Simulation summary

PtPdRu2Ni2Si3 in Amm2 by GGA-PBEsol -> mean bond length at the Ru site for 11-fold coordination 2.690 angstrom